HSE06 predicts that Hg on Ge's site in diamond-cubic Ge (space group Fd-3m) (at the measured lattice, charge 0, spin 1, about C3v symmetry, nucleus: Ge with 3 Ge at 2.42 to 2.44 Å and 1 Hg at 2.57 Å, 2.57 Å from the atom with the most spin, mean of 3 alike) (remark: the ground state is unsure; probably depends on the cell's size; sensitive to the k-mesh; the isotropic part lacks core polarization) has an isotropic ⁷³Ge hyperfine coupling a of -11.8 MHz and an axial ⁷³Ge hyperfine coupling b (A∥ = a + 2b) of -5.22 MHz.